First-principles data

- MnZnSe2 (Cm): LDA largest spin moment on one atom 4.432 μB
- CrMnV2O7 (C2): HSE06 largest spin moment on one atom 4.442 μB